Calculated properties

Q: What does PBEsol give for calcium-doped Hf0.5Zr0.5O2 in the polar Pca2_1 phase, Ca on 3.12% of cation sites with compensating V_O on 1.56% of O sites (stress-free, one quasi-random Zr16Hf15CaO63 cell, lowest unconstrained path found for polarization reversal in 32 formula units) (remark: not checked against measurements)?
A: The switching barrier E_b is 41.0 meV per formula unit.

Q: What does rev-vdW-DF2 give for an ordered monolayer of the phosphonic acid C18H39O3P (R-PO(OH)2 → RPO3H* + ½ H2, R = octadecyl) on (111) face of bare copper (3.64 molecules per nm², 1 per cell) (remark: this kind of calculation missed its lab check; such tilts were far too large)?
A: The chain tilt angle from the surface normal is 52 °.

Task: estimate the r2SCAN result for a Ga atom (neighbours O at 1.86, 1.88, 1.88 and 1.90 Å; nearest metal Ga at 2.89 Å; 4.12 Å from the defect) at an O vacancy holding one H (charge 0; as H on metal; the missing O was bonded to 2 Ga; nearest metals Ga at 1.2 Å, Ga at 2.2 Å, Ga at 3.2 Å, Ga at 3.5 Å and Ga at 3.5 Å) in amorphous form of Ga2O3 (remark: not checked against measurements; a learned potential made the glass; this method's Ga and In couplings were 30 to 70% too small in two measured radicals; the isotropic part lacks core polarization; this form is never the stable one in HSE06).
Answer: isotropic hyperfine coupling a_iso of gallium-69 100 MHz, smallest-magnitude ⁶⁹Ga A-tensor principal value 97.0 MHz, principal value of A(⁶⁹Ga) with the second-largest magnitude 97.0 MHz and ⁶⁹Ga HFC tensor principal value of greatest magnitude 106 MHz

Task: estimate the PBE0-D3(BJ) result for the gas-phase reaction Sc(Me-amd)Cp2 → ScHCp2 + CH3NC(CH3)NCH2 (Me-amd: N,N'-dimethylacetamidinate) (remark: not checked against measurements).
Answer: ΔH_rxn at 298 K 335.6 kJ mol⁻¹ and ΔS_rxn (298 K, 1 bar) 186 J/(mol K)

Task: estimate the rev-vdW-DF2 result for the reaction AlI* + H* → Al* + HI* on Al-terminated θ-CuAl2(001) (remark: this method puts whole depositions too far uphill).
Answer: ΔE_r (each adsorbed species calculated separately) 1.25 eV

Q: What does r2SCAN-D4/SMD//B3LYP-D4 with 12 explicit outer waters give for the aqueous equilibrium [WO3(OH)]⁻ + Cl⁻ + H2O + H⁺ ⇌ [WO2Cl(OH)2(H2O)]⁻ (remark: not checked against measurements, and ωB97M-V/SMD's mean absolute error on binding constants is 1.8 log units)?
A: The common logarithm of the reaction equilibrium constant at 25 °C is -1.0.

Q: What does scalar-relativistic r2SCAN give for an isolated pair of neutral S and Pt atoms (lowest electronic state found, head-on collision, by centre-of-mass energy) (remark: not checked against measurements)?
A: The minimum internuclear distance at a collision energy of 300 eV is 0.828 Å, the minimum internuclear distance at a collision energy of 1000 eV is 0.593 Å and the minimum internuclear distance at a collision energy of 3000 eV is 0.418 Å.

Q: What does r2SCAN give for Mo-site Si in orthorhombic molybdenum mononitride in Pnma (rich limits set by the pure elements or spontaneous vacancies, ignoring other compounds) (remark: not checked against measurements; the perfect host can distort, which makes this less sure; may not be converged with the cell's size)?
A: The Si impurity formation energy in the Mo-rich limit, referenced to bulk Si is 1.91 eV and the Si impurity formation energy in the N-rich limit, referenced to bulk Si is 0.89 eV.